Computed values

Compound & Case & Functional & Remark & Reaction energy at infinite separation of the adsorbed species [eV] \\
\hline
dissociation of adsorbed CH$_{2}$CCHC into adsorbed CHCCHC and H on Ru(0001) & - & optB88-vdW//rev-vdW-DF2 & not checked against measurements & -0.16 \\
the reaction MoO2(acac)* → MoO2* + acac* on Mo(110) & acac: acetylacetonate & r2SCAN+rVV10//rev-vdW-DF2 & this method puts whole depositions too far uphill & -0.35 \\